We ran ωB97M-V/SMD//B3LYP-D4 on the first intermediate in the aqueous cleavage of the Si-Si bond of SiF3-Si(GeH3)3 (a cluster model of SiGe) by OH⁻ (3 further explicit waters, etchant at 1 mol/L, associative path; at this point: adduct) and found that its Wiberg bond index of the Si–Si bond to the leaving group is 0.83, its q$_{IAO}$(central Si) is 1.69 e, its intrinsic atomic orbital (IAO) charge of the departing silicon is -0.15 e and its Si–O Wiberg index for the newly created bond is 0.70. We ran r²SCAN+rVV10 on the band of the antisymmetric Ge-H stretch of GeH2 bonded to two Ge (one mode per cell) at the reacting site after the step Ge2H6(g) → Ge2H5* + H* (at the two atoms of one dimer (bare Si and bare Ge)) on otherwise H-covered Si(001)-2×1 (2.4 nm² cell) (remark: the product may have lower forms) and found that its mean bond distance of the stretching bonds is 1.533 Å and its Cartesian spring constant between the bonded atoms along the internuclear axis is 15.6 eV/Å². When the reaction iPr-amd* → CH3CH(CH3)NC(CH3)N* + CH3CHCH3* on Al/Cu-terminated θ-CuAl2(101) (iPr-amd: N,N'-diisopropylacetamidinate) is calculated with harmonic transition-state theory on rev-vdW-DF2 (remark: this method missed its lab check on barriers), the log10 of the forward rate coefficient in s⁻¹ at 200 °C is -2.8, the log10 of the forward rate coefficient in s⁻¹ at 300 °C is 0.2, the log10 of the forward rate coefficient in s⁻¹ at 400 °C is 2.2 and the log10 of the site-normalized backward rate constant in s⁻¹ at unit coverages, 300 °C is -5.2. We ran HSE on Se on O's site in rhombohedral YOF [R-3m] (with the pure elements as reservoirs) (remark: an unsure finite-size correction; not checked against measurements) and found that its formation energy in the +6 charge state with the Fermi level at the valence band maximum is -5.08 eV. We ran GGA-PBEsol on the band of the O-H stretch of OH bonded to two Zr (one mode per cell) at the reacting site after the step O-H* + MoO2Cl2 → O-MoO2Cl* + HCl on hydroxylated m-ZrO$_{2}$(001) (7.5 μ-OH per nm²) (cell area 1.1 nm²) (remark: the product may have lower forms) and found that its mean bond distance of the stretching bonds is 0.971 Å. When an O atom (bonded to 2 In, 1 Ga and 1 Zn; 2.96 Å from the defect) at an O vacancy with one H 2.9 Å away (charge -1; as H on metal; the missing O was bonded to 3 In and 1 Zn; the metals nearest to the vacant site are In at 1.9 Å, In at 2.1 Å, Zn at 2.2 Å, In at 2.2 Å and In at 3.6 Å) in non-crystalline In–Ga–Zn oxide with [In]:[Ga]:[Zn] = 4:1:1 is calculated with r²SCAN (remark: such values missed their lab check; a learned potential made the glass; it may ionize in a larger cell; metals trap two of the electrons, and in HSE06 such forms are almost never as stable as charge +1), the nuclear quadrupole coupling constant C_Q of ¹⁷O is -2.31 MHz and the asymmetry parameter η of the electric field gradient tensor is 0.22. We ran r²SCAN ΔSCF on r²SCAN+rVV10 geometries on a Cl atom (in Cl3Si; bonded to Si, and to Mg of the surface; Cl-Si 2.19 Å, Cl-surface Mg 2.67 Å; one of 2 alike) of the adsorbed product of the step Si2Cl6 → SiCl3* + SiCl3* (SiCl3 = trichlorosilyl) on clean MgO(100) slab (surface coverage 0.71 nm⁻²) (remark: not checked against measurements; the product may have lower forms) and found that its E$_{B}$(Cl 2p3/2) − E$_{B}$(Cl 2p3/2, Cl bonded to Si in Si$_{2}$Cl$_{6}$ gas) is -3.20 eV, its initial-state contribution to the chlorine 2p3/2 chemical shift from chlorine bonded to silicon in Si$_{2}$Cl$_{6}$ vapour is -2.04 eV and its final-state term of ΔBE(Cl 2p3/2) vs. gas-phase Si$_{2}$Cl$_{6}$ (reference Cl bonded to Si) is -1.16 eV. We ran r²SCAN+rVV10//rev-vdW-DF2 on CH4 adsorbed on Al/Cu-terminated η2-CuAl(001) (axes b < c < a) (remark: the same calculation in rev-vdW-DF2 missed its lab check) and found that its adsorption energy E$_{ads}$ (negative = bound) is -0.14 eV. We ran r²SCAN with HSE06 band edges on interstitial Pd in MgZn7Se8 [F-43m] (an ordered alloy) (remark: a lower state may be missing; a further charge may be stable; a charge may not be stable) and found that its upper limit of the stable charge-state range is 2 e. When a Zn atom (bonded to 6 O; to 5 O without the defect; 2.92 Å from the defect) at interstitial H (charge -1; as a hydroxyl; nearest metals Ga at 2.3 Å, Zn at 2.4 Å, In at 2.7 Å, Zn at 2.8 Å and In at 2.9 Å) in amorphous In-Ga-Zn oxide (In:Ga:Zn = 5:1:3) is calculated with LAK on r²SCAN geometries (remark: such values missed their lab check; a learned potential made the glass; it may ionize in a larger cell; metals trap two of the electrons, and in HSE06 such forms are almost never as stable as charge +1; includes a lasting rearrangement of the glass), the QCC C_Q for Zn-67 is 15.7 MHz. We ran r²SCAN+rVV10 on CH4 adsorbed on 4H-SiC(000-1), with one H on each top C atom (coverage 1.02 per nm², intact) and found that its total Bader charge summed over the adsorbate atoms, net of nuclear charge is 0.00 e and its E$_{vac}$(after adsorption) − E$_{vac}$(before adsorption) is -0.02 eV. When subsurface O interstitial at the Si-terminated ZrSi$_{2}$(021) surface (axes c < a < b, the most weakly bound atom of an adsorbed layer of 4.9 O atoms/nm² (3 per cell), with the others left on the surface, most stable site up to 2.58 Å deep) is calculated with rev-vdW-DF2, the signed vertical distance of O above the clean slab's top atoms is -2.77 Å, the distance from the oxygen atom to its nearest silicon neighbor is 1.67 Å, the distance from the oxygen atom to its nearest zirconium neighbor is 2.16 Å, the distance d_O–O to the nearest neighbouring O of the overlayer is 3.79 Å and the Bader net atomic charge Q(O) is -1.51 e. We ran RPBE on r²SCAN+rVV10 geometries on a ferroelectric o-phase (Pca21) ZrO$_{2}$ (001) layer between two grounded W (110) contacts (8 cation planes thick, bcc W strained to fit the film, abrupt single-domain model, polarization counted from cubic fluorite, with 1 O added for each outermost cation at its top interface) (remark: not checked against measurements) and found that its average electron barrier of the two contacts, poled up minus poled down is -0.46 eV and its ΔE (P$_{up}$ state minus P$_{down}$ state) is 0.06 J/m². When a C atom (bonded to 2 H, N and C; one of 2 alike) of intact adsorbed trimethyl(pyrrolidino)silane on bare W(110) (coverage 0.88 per nm²) is calculated with r²SCAN ΔSCF on r²SCAN+rVV10 geometries (remark: not checked against measurements), the core-level C 1s binding-energy shift (relative to C bonded to 2 H, N and C in gaseous SiMe3(NC4H8), after adding the adsorbate-free surface's work function) is -0.38 eV, the initial-state part of the C 1s shift (relative to C bonded to 2 H, N and C in gaseous SiMe3(NC4H8), after adding the adsorbate-free surface's work function) is 2.14 eV and the final-state (screening) part of the C 1s shift (relative to C bonded to 2 H, N and C in gaseous SiMe3(NC4H8), after adding the adsorbate-free surface's work function) is -2.52 eV. We ran r²SCAN+rVV10 on polar orthorhombic (Pca21) ZrO2 with Be on 3.12% of the cation sites and compensating vacancies on 1.56% of the O sites ((001) film at 0% biaxial strain, one quasi-random Zr31BeO63 cell, uniform polarization reversal with oxygen crossing the cation planes, through Pbcm) and found that its V/N$_{cation}$ at the transition state is 32.93 Å³ and its theoretical VBM–CBM gap (at the transition state) is 3.47 eV. We ran r²SCAN on an O atom (bonded to 3 Ga; 2.56 Å from the defect) at an O vacancy (charge +2; the missing O was bonded to 2 In and 1 Ga; nearest metals Ga at 2.0 Å, In at 2.1 Å, In at 2.5 Å, In at 3.0 Å and In at 3.2 Å) in indium gallium oxide (amorphous, 1 In per 2 Ga) (remark: such values missed their lab check; a learned potential made the glass) and found that its nuclear quadrupole coupling constant C_Q of ¹⁷O is 5.19 MHz and its asymmetry parameter η of the electric field gradient tensor is 0.46. We ran harmonic transition-state theory on optB88-vdW//rev-vdW-DF2 on the reaction Ru(CH2CHCHCH2)(PhEt)* → Ru(CH2CHCCH2)(PhEt)* + H* on Ru(10-15) precovered with 11.8 H per nm² (1.69 nm² cell, PhEt: ethylbenzene) (remark: the same calculation in rev-vdW-DF2 missed its lab check on clean surfaces' barriers; an adsorbate's ring lies on the surface, and has nearly left its metal; may be too fast, as any rise to the separated fragments isn't counted) and found that its log10 of the forward rate coefficient in s⁻¹ at 200 °C is 5.4, its log10 of the forward rate coefficient in s⁻¹ at 300 °C is 6.7 and its log10 of the forward rate coefficient in s⁻¹ at 400 °C is 7.7. We ran PBEsol on r²SCAN geometries on Li on Nb's site in amorphous Ni60Nb40 (mean over sites) (remark: not checked against measurements; a learned potential made the glass; only 2 sites gave a value; sites were chosen for an easy hop of the host's atom) and found that its vacancy binding energy, E$_{b}$, with a neighbouring Nb vacancy (positive if attractive) is -0.09 eV and its vacancy-mediated migration barrier into an adjacent Nb vacancy is 0.31 eV. When the band of the twist of CH2 bonded to C and N (mixed with the rock of CH3 bonded to C; the lower in wavenumber of 2 such; one mode per cell) at the reacting site before the step O-H* + O-SiH2(NEt2)* → (O)2SiH2* + HNEt2 (earlier: SiH2(NEt2)2 binds at O-H and loses NEt2 as HNEt2) on amorphous InGaZnO4 with 6.9 OH per nm² (1.2 nm² cell) is calculated with r²SCAN+rVV10 (remark: not checked against measurements; one small patch, and a learned potential made the glass), the IR band intensity per simulation cell (electric field along the surface normal) is 3.0 km/mol. We ran GGA-PBEsol on Li and Ga co-doped wurtzite ZnO (16.7% and 16.7% of cation sites, respectively) (relaxed lattice parameters and positions (zero stress), one Zn$_{32}$Li$_{8}$Ga$_{8}$O$_{48}$ SQS, no configurational averaging) (remark: not checked against measurements) and found that its ε$_{⊥}$^S (static, E ⊥ c) is 9.79 and its ε$_{33}$^S (static) is 10.55. When the reaction CHCHCH* → C2H2* + CH* on Si/Ti-terminated C54-TiSi2(131) (axes a < b < c) is calculated with harmonic transition-state theory on optB88-vdW//rev-vdW-DF2 (remark: the same calculation in rev-vdW-DF2 missed its lab check on barriers; a much lower path may exist), the log10 of the forward rate coefficient in s⁻¹ at 200 °C is 0.5, the log10 of the forward rate coefficient in s⁻¹ at 300 °C is 2.7, the log10 of the forward rate coefficient in s⁻¹ at 400 °C is 4.3 and the log10 of the site-normalized backward rate constant in s⁻¹ at unit coverages, 300 °C is 1.6. When an uncharged 180° domain wall in a CuInP2S6-type monolayer of CuAlP2S6 (started between two rows of mobile ions, two walls per 4 cells) is calculated with GGA-PBEsol (remark: not checked against measurements; the wall may be at a saddle, and functionals differ widely), the domain wall energy (negative if stripe domains are favored) is -17.10 meV/Å, the wall width from the steepest gradient between rows is 5.0 Å and the ratio of the peak polar displacement between domain walls to that of the monodomain layer is 1.04. When the reaction Si2H6(g) + H* → SiH3* + SiH4(g) (exchange with a surface group; the molecule's Si atom bonds to the surface group's H atom, and the rest of the molecule stays on the surface) at a surface P atom on H-covered GaP(001)-2×2 (one H on each dimer, 1.18 nm² cell) is calculated with r²SCAN+rVV10 (remark: not checked against measurements), the activation energy from the adsorbed state is 1.78 eV, the transition state energy E$_{TS}$ referenced to the non-interacting reactants is 1.31 eV, the reverse barrier height measured from the adsorbed product state is 1.25 eV and the overall ΔE‡ including the desorption step (greatest rise from any state to any that follows it) is 1.78 eV. When Zn replacing Hf near the interface of an amorphous HfO$_{2}$ layer on amorphous InGaZn$_{4}$O$_{7}$ (5.9 Å from interface 1 in a-HfO$_{2}$, coordinated by 6 O) is calculated with HSE (remark: one site in one model), the net magnetic moment (spin only) in charge state -2 is 0.00 Bohr magnetons, the d(Zn–O), shortest bond of the Zn atom, q = -2 is 1.940 Å and the IAO-based partial atomic charge on Zn at total charge -2 is 1.54 e.